| crystal | symmetry | case | method | result | experiment |
|---|---|---|---|---|---|
| Ba2AgO2Cl2 | I4/mmm | - | r²SCAN | λ⟨ω²⟩ (r2SCAN) 362 meV²; ω<sub>log</sub> (r2SCAN) 29.3 meV | - |
| BiSb2 | P-3m1 | - | r2SCAN+rVV10 | net magnetization 0.00 μB per atom | - |
| cesium rubidium molybdenum oxide (CsRbMoO<sub>4</sub>) | P-3m1 | - | r²SCAN | highest Γ-point phonon frequency without LO–TO splitting 920 cm^-1; position of the strongest IR band 822 cm^-1; IR intensity ratio I<sub>max</sub>/ΣI 53 %; integrated molar absorption coefficient of the strongest IR line 1505 km/mol per formula unit; summed intensity of all IR-active modes per unit volume 18.50 km/mol per Å³ | - |
| potassium tetratungstate | P6 | - | LDA | heat of formation -2.49 eV per atom | - |
| strontium copper antimonide (SrCuSb) | P6<sub>3</sub>/mmc | - | r²SCAN | net magnetization 0.00 μB per atom | - |
| thallium palladium sulfide (TlPd<sub>2</sub>S<sub>3</sub>) | P-3m1 | - | HSE | theoretical E<sub>g</sub>^dir 1.10 eV | - |
| forsterite (Mg2SiO4) | Pnma | element: Si, hole: whole | r2SCAN, with a whole hole | first inflection point of the Si K-edge with a full core hole 1845.9 eV; energy of the first absorption maximum at the silicon K edge in the full-core-hole (FCH) approximation 1846.5 eV; absorption cross-section at the first Si K-edge peak with a full core hole 0.499 Mb; Si K-edge XAS energy at maximum intensity, E<sub>max</sub> (FCH) 1846.5 eV | - |
| Cu-Zn-Ga compound Cu<sub>5</sub>Zn<sub>4</sub>Ga | C2/m | - | r2SCAN, for the best-conducting or the mean polarisation | energy ħω_pl of the lowest plasma resonance (highest-conductivity or mean polarisation) 14.01 eV | - |
| zirconium beryllium phosphide (ZrBeP<sub>2</sub>) | P3m1 | - | r²SCAN | net magnetization 0.00 μB per atom | - |
| mercury tantalum sulfide (Hg<sub>2</sub>Ta<sub>3</sub>S<sub>6</sub>) | P-6m2 | - | r2SCAN, for the best-conducting or the mean polarisation | energy ħω_pl of the lowest plasma resonance (highest-conductivity or mean polarisation) 1.20 eV | - |
| Cs<sub>2</sub>TaO<sub>3</sub>F | I4mm | - | r2SCAN+rVV10 | volume 18.0 Å^3/atom | - |
| Na<sub>2</sub>Ag<sub>2</sub>Br<sub>3</sub>Cl | P4/mmm | - | GGA-PBEsol | net magnetization 0.00 μB per atom | - |
| LaBeSiH | P4/nmm | - | r²SCAN | theoretical E<sub>gap</sub> 0.00 eV | - |
| samarium oxide iodide | P4/nmm | - | r2SCAN+rVV10 | barrier height for layer gliding 5.06 meV/Å²; interlayer sliding barrier (at the harder gap if there are two) 5.06 meV/Å² | - |
| diboron trisulfide | P1 | - | HSE | theoretical E<sub>g</sub>^dir 3.35 eV | - |
| C15 CaIr2 | Fd-3m | - | r2SCAN+rVV10 | volume 17.6 Å^3/atom | - |
| thallium gallium oxide (TlGaO<sub>2</sub>) | Ima2 | - | HSE | theoretical E<sub>gap</sub> 3.26 eV | - |
| sodium magnesium tin antimonide (Na<sub>5</sub>MgSnSb) | R3m | - | r2SCAN+rVV10 | heat of formation -0.39 eV per atom | - |
| niobium monoboride | Fm-3m | - | PBEsol, quasi-harmonic to first order | PBEsol coefficient of linear thermal expansion (CLTE) at room temperature, averaged over the three axes 4.6 ppm/K; average α<sub>L</sub> (PBEsol, 300–1000 K) 5.8 ppm/K; PBEsol Grüneisen parameter γ at room temperature 1.35 | NbB (δ, CrB type, Cmcm): linear thermal expansion coefficient 12.9 10⁻⁶/K |
| Lu-Cu-Pb compound Lu<sub>2</sub>Cu<sub>2</sub>Pb | Cmmm | - | r2SCAN+rVV10 | heat of formation -0.40 eV per atom | - |
| silver lead bismuth telluride (AgPb<sub>3</sub>BiTe<sub>5</sub>) | R3m | temperature: 600 | PET-OMAD, anharmonic (SCPH), on a structure that the potential relaxed and DFT didn't | lowest static phonon frequency in the supercell at 600 K (SCPH, machine-learned potential) 9 cm^-1; static frequency of the softest cell-doubling mode at 600 K (SCPH, machine-learned potential) 9 cm^-1; static frequency of the lowest Γ-point optical phonon at 600 K from SCPH with a machine-learned potential 24 cm^-1; static ω(Γ) of the lowest optical mode, if IR-active, at T = 600 K (SCPH, MLIP) 24 cm^-1; anharmonicity metric σ<sub>A</sub> (MLFF-based SCPH, T = 600 K) 0.52; SCPH atomic volume at 600 K using a machine learning interatomic potential 32.47 Å^3/atom | - |
| Nb6GaTe | Pm-3 | - | GGA-PBEsol | volumetric mass density 9.04 g/cm^3; density of states at the Fermi level 1.22 per eV per atom | - |
| Hg<sub>2</sub>MoTe<sub>2</sub>O<sub>8</sub> | C2/c | - | r²SCAN | volumetric mass density 5.79 g/cm^3; E<sub>hull</sub> (compound itself excluded from the hull) 61 meV atom⁻¹; E<sub>coh</sub> 3.77 eV per atom | - |
| Dy<sub>4</sub>Ge<sub>3</sub>S<sub>12</sub> | R3c | temperature: 300 | Boltzmann equation in PET-OMat, on a structure that the potential relaxed and DFT didn't | directionally averaged lattice contribution to the thermal conductivity at room temperature (MLFF + BTE) 0.41 W/(m·K); BTE-calculated κ<sub>latt</sub> in the direction of easiest heat flow at room temperature (ML interatomic potential) 0.56 W/(m·K); κ<sub>L</sub> along the lowest-κ direction at room temperature (MLIP, BTE) 0.33 W/(m·K); κ<sub>L</sub> anisotropy (max/min) at room temperature from the phonon BTE with an ML potential 1.70; mean phonon thermal conductivity κ<sub>ph</sub> at room temperature for isotopically pure material (Boltzmann transport, machine-learned force field) 0.41 W/(m·K); mean frequency-normalised phonon linewidth at room temperature from MLIP-based Boltzmann transport 4.8 % | - |